Calculated properties

r²SCAN gives MnNiCuS4 (Imma) a mean Bader charge (Cu) of 0.62 e, a mean Bader charge (Ni) of 0.80 e, a mean Bader charge (Mn) of 1.32 e and a mean Bader charge (S) of -0.68 e.
r²SCAN gives LiBaCuAs2 (I-4m2) a mean Bader charge (Li) of 0.86 e, a mean Bader charge (Ba) of 1.29 e, a mean Bader charge (Cu) of 0.05 e and a mean Bader charge (As) of -1.10 e.
r²SCAN gives MoWTa4 (P4/mmm) a mean Bader charge (Ta) of 0.35 e, a mean Bader charge (W) of -0.79 e and a mean Bader charge (Mo) of -0.61 e.
r²SCAN predicts that Ir5NiSc2B2 (P4/mbm) has a mean Bader charge (Sc) of 1.68 e, a mean Bader charge (Ni) of 0.27 e, a mean Bader charge (Ir) of -0.75 e and a mean Bader charge (B) of 0.08 e.
r²SCAN gives Hg3Ac2O6 (C2/m) a mean Bader charge (Hg) of 0.82 e, a mean Bader charge (Ac) of 2.33 e and a mean Bader charge (O) of -1.19 e.
r²SCAN predicts that Ni7Pd2As2 (P-1) has a mean Bader charge (Ni) of 0.11 e, a mean Bader charge (Pd) of -0.26 e and a mean Bader charge (As) of -0.12 e.
r²SCAN gives IrPd2O6 (Pnnm) a mean Bader charge (Pd) of 1.51 e, a mean Bader charge (Ir) of 2.01 e and a mean Bader charge (O) of -0.84 e.
r²SCAN gives Au8Ag4Si (Pmm2) a mean Bader charge (Ag) of 0.26 e, a mean Bader charge (Au) of -0.28 e and a mean Bader charge (Si) of 1.20 e.
r2SCAN+rVV10 gives C5H6ClN3 (P21/c) a mean Bader charge (C) of 0.67 e, a mean Bader charge (H) of 0.14 e, a mean Bader charge (N) of -1.31 e and a mean Bader charge (Cl) of -0.25 e.
r2SCAN+rVV10 gives ScBa2P2 (Ibam) a mean Bader charge (Ba) of 1.21 e, a mean Bader charge (Sc) of 1.52 e and a mean Bader charge (P) of -1.97 e.
r2SCAN+rVV10 predicts that C6H14Mo2N2O8S4Zn (P2_1) has a mean Bader charge (S) of -0.60 e.
r²SCAN predicts that Ga3IrEu2 (P6_3/mmc) has a mean Bader charge (Eu) of 1.20 e, a mean Bader charge (Ir) of -1.52 e and a mean Bader charge (Ga) of -0.29 e.
r²SCAN predicts that Sn3AuPd4La2 (P-4m2) has a mean Bader charge (La) of 1.65 e, a mean Bader charge (Pd) of -0.79 e, a mean Bader charge (Au) of -0.63 e and a mean Bader charge (Sn) of 0.17 e.
r2SCAN+rVV10 gives C10H11Cl4GaN2 (Cmc21) a mean Bader charge (N) of -1.36 e, a mean Bader charge (H) of 0.14 e, a mean Bader charge (Ga) of 1.65 e, a mean Bader charge (C) of 0.20 e and a mean Bader charge (Cl) of -0.63 e.
r2SCAN+rVV10 predicts that TlI-type SnS has a mean Bader charge (Sn) of 1.04 e and a mean Bader charge (S) of -1.04 e.
r2SCAN+rVV10 predicts that Cu3SbTe4 (I-42m) has a mean Bader charge (Cu) of 0.20 e, a mean Bader charge (Sb) of 0.49 e and a mean Bader charge (Te) of -0.27 e.
r²SCAN predicts that MoNb3Ta4 (P4/mmm) has a mean Bader charge (Ta) of 0.07 e, a mean Bader charge (Nb) of 0.11 e and a mean Bader charge (Mo) of -0.60 e.
r2SCAN+U gives UK3O4 (P2/c) a mean Bader charge (K) of 0.82 e, a mean Bader charge (U) of 2.72 e and a mean Bader charge (O) of -1.30 e.
r2SCAN+rVV10 gives MnInAlSe4 (I-4) a mean Bader charge (Mn) of 1.13 e, a mean Bader charge (In) of 1.15 e, a mean Bader charge (Al) of 2.22 e and a mean Bader charge (Se) of -1.12 e.
r2SCAN+rVV10 gives TiYCsS4 (P2_1/m) a mean Bader charge (Cs) of 0.84 e, a mean Bader charge (Y) of 2.04 e, a mean Bader charge (Ti) of 1.77 e and a mean Bader charge (S) of -1.16 e.
r²SCAN gives MoZnSr2O6 (P2_1/c) a mean Bader charge (Sr) of 1.64 e, a mean Bader charge (Zn) of 1.40 e, a mean Bader charge (Mo) of 2.85 e and a mean Bader charge (O) of -1.26 e.
r²SCAN predicts that Au2SrSi2 (P4/nmm) has a mean Bader charge (Sr) of 1.42 e, a mean Bader charge (Au) of -1.09 e and a mean Bader charge (Si) of 0.38 e.
r²SCAN predicts that ZnRh2Ti2 (Immm) has a mean Bader charge (Ti) of 1.40 e, a mean Bader charge (Rh) of -1.42 e and a mean Bader charge (Zn) of 0.04 e.
r²SCAN predicts that VCr2Mn (Immm) has a mean Bader charge (V) of 0.51 e, a mean Bader charge (Cr) of -0.05 e and a mean Bader charge (Mn) of -0.41 e.
r2SCAN+rVV10 gives C18H28N4O2S2Si (P-1) a mean Bader charge (N) of -1.54 e, a mean Bader charge (H) of 0.04 e, a mean Bader charge (Si) of 3.30 e, a mean Bader charge (C) of 0.22 e, a mean Bader charge (O) of -1.38 e and a mean Bader charge (S) of 0.28 e.
r²SCAN gives In5MnHf (P4/mmm) a mean Bader charge (Hf) of 1.18 e, a mean Bader charge (Mn) of 0.28 e and a mean Bader charge (In) of -0.29 e.
r2SCAN+rVV10 gives C6H17Cl3GeO2P2 (P-1) a mean Bader charge (Ge) of 1.10 e, a mean Bader charge (H) of 0.12 e, a mean Bader charge (C) of -0.77 e, a mean Bader charge (P) of 3.19 e, a mean Bader charge (O) of -1.50 e and a mean Bader charge (Cl) of -0.65 e.
r2SCAN+rVV10 gives BiCdBa2As (Cmc2_1) a mean Bader charge (Ba) of 1.29 e, a mean Bader charge (Cd) of 0.17 e, a mean Bader charge (Bi) of -1.32 e and a mean Bader charge (As) of -1.42 e.
r2SCAN+rVV10 gives Rb2K2HgAs2 (R-3m) a mean Bader charge (Rb) of 0.73 e, a mean Bader charge (K) of 0.75 e, a mean Bader charge (Hg) of -0.38 e and a mean Bader charge (As) of -1.30 e.
r2SCAN+U+rVV10 gives NiMgF6 (R-3m) a mean Bader charge (Mg) of 1.80 e, a mean Bader charge (Ni) of 1.84 e and a mean Bader charge (F) of -0.61 e.
r²SCAN predicts that Ga4InPt3Ca2 (P-4m2) has a mean Bader charge (Ca) of 1.45 e, a mean Bader charge (Pt) of -1.43 e, a mean Bader charge (In) of 0.20 e and a mean Bader charge (Ga) of 0.30 e.
r²SCAN gives SnZn5Mg6 (Immm) a mean Bader charge (Mg) of 1.50 e, a mean Bader charge (Zn) of -1.45 e and a mean Bader charge (Sn) of -1.74 e.